1. Pd5AuIn3 [#193], zinc replacing palladium (Zn_{Pd}) (14-fold site), 1/20 substitution: r2SCAN meta-GGA substitutional energy 0.20 eV
2. Ti4TaV3C4 [#160], neutral missing carbon atom (Va_{C}) (next to 3 Ti and 3 V), 24-atom supercell, referenced to the pure elements: HSE06 hybrid DFT (remark: doubtful: it includes the strain energy of another functional's geometry) defect formation energy 2.74 eV
3. (11-20) Ru2CoNi surface [#166], 5.2-Å-thick slab: r2SCAN meta-GGA DOS near EF (about ±0.2 eV) 1.287 states/eV per atom, degree of spin polarisation around EF -9.79 %, maximum spin magnetic moment on a single atom 2.026 Bohr magnetons
4. VMoTaO6 [P-421m], (101) surface, 8.3 Å film: MS1 valence band maximum below the vacuum level 4.79 eV
5. Cr5Te6Se2 [#12]: r2SCAN meta-GGA DOS near EF (about ±0.4 eV) 0.322 states/eV per atom, degree of spin polarisation around EF 52.94 %, maximum spin magnetic moment on a single atom 3.307 Bohr magnetons
6. (100) TiNbMo5 surface [#42], 7.9-Å-thick slab: PET-OMAD-S (machine-learned potential) surface energy γ 3.13 J/m²
7. BaY2S3 [#12]: DFT (PBEsol) DOS near EF (about ±0.4 eV) 0.367 states/eV per atom
8. SnGe4Si [#8], neutral antisite germanium on the tin sublattice (Ge_{Sn}) (next to 2 Ge and 2 Si), 36-atom supercell, referenced to the pure elements: PET-OMAD-S (machine-learned potential) defect formation energy -0.13 eV